[DFT (r2SCAN)] K₂Na₂BeP₂ [C2/m, No. 12]: magnetization M = 0.0 μB/atom
[DFT (r2SCAN)] Y₄SiS₃ [I4/mmm, No. 139]: magnetization M = 0.0 μB/atom
[DFT (r2SCAN)] Sc₃C₂O [P3̄m1, No. 164]: magnetization M = 0.0 μB/atom
[r2SCAN+rVV10] Bi₂Sb₂Te₃ [R3̄m, No. 166]: magnetization M = 0.0 μB/atom